Calculations on Na$_{2}$CrSe$_{2}$ in #72 with r²SCAN+rVV10 yield a DOS effective mass of electrons m$_{de}$ of 8.43 m0, a lightest principal electron mass of 2.30 m0, an electron effective mass in the heaviest direction of 13 m0, a vertical energy gap from the conduction band edge to the next band up of 0.29 eV, a m*$_{DOS}$,h of 5.10 m0 and a m$_{h}$* along the lightest direction of 3.63 m0.